{"formula": "rhombohedral SbInSe2Te", "sg": "R3m", "case": "neutral antisite Se on the Sb sublattice (Se_Sb), 35-atom supercell", "xc": "PBE+D3(BJ)", "calculated energy of the lowest unoccupied state relative to the highest occupied state [eV]": 0.000}
{"formula": "trigonal In3Ga2AlAsN5", "sg": "P3m1", "xc": "r2SCAN meta-GGA", "remark": "doubtful: it includes the strain energy of another functional's geometry", "mixing energy relative to In3Ga2AlAs6 and In3Ga2AlN6 in the P3m1 structure [meV per atom]": 165.5}
{"formula": "tetragonal TiNbCuAl5", "sg": "P4/mmm", "case": "Nb-site Hf (Hf_Nb), site fraction 1/4", "xc": "r2SCAN meta-GGA", "energy of substitution [eV]": 0.24}
{"formula": "TaWGeSi3", "sg": "Amm2", "case": "(010) surface, 4.6 Å film", "xc": "GGA-PBEsol", "average nearest-neighbor distance [Å]": 2.537, "geometric slab thickness excluding atomic radii [Å]": 2.868, "minimum interatomic distance [Å]": 2.481}
{"formula": "Fe", "case": "thin (110)-oriented layer, thickness ~11 Å, Ir replacing the outermost Fe atoms", "xc": "GGA-PBEsol", "remark": "doubtful", "mean density of states in a window of roughly ±0.2 eV centred on EF [states/eV per atom]": 1.520, "degree of spin polarisation around EF [%]": 2.16, "maximum site-projected spin moment [μB]": 0.971}
{"formula": "(10-10)-oriented hexagonal Mg5In surface", "sg": "P-62m", "case": "d_slab = 9.6 Å", "xc": "GGA-PBEsol", "calculated energy band gap [eV]": 0.00}
{"formula": "monoclinic Ge2SiN4", "sg": "Pm", "case": "neutral Ge vacancy defect (Vac_Ge) (site 4 of 4), 28-atom supercell, referenced to the pure elements", "xc": "PET-OMat-S (machine-learned potential)", "defect formation energy [eV]": 8.69}
{"formula": "trigonal Si2CGe", "sg": "P3m1", "case": "C-site B (B_C) (site 3 of 4), site fraction 1/12", "xc": "GFN1-xTB (tight binding)", "mean density of states in a window of roughly ±0.4 eV centred on EF [states/eV per atom]": 0.123}
{"formula": "monoclinic YCI", "sg": "C2/m", "xc": "r2SCAN+rVV10", "mean density of states in a window of roughly ±0.2 eV centred on EF [states/eV per atom]": 0.292}
{"formula": "trigonal Ga4TeSe2S", "sg": "P3m1", "case": "neutral Ga vacancy defect (Vac_Ga) (site 2 of 4), 32-atom supercell", "xc": "PBE+D3(BJ)", "average displacement of first-nearest-neighbor atoms away from the defect site [Å]": -0.216, "largest displacement magnitude among host-lattice atoms [Å]": 1.574}
{"formula": "Cu3Zn2Pd", "sg": "P-3m1", "xc": "revPBE", "E_f [eV per atom]": -0.16}
{"formula": "(001)-oriented B20-type MnGe surface", "case": "d_slab = 7.0 Å", "xc": "DFT-LDA", "magnetic moment [μ_B/atom]": 0.95}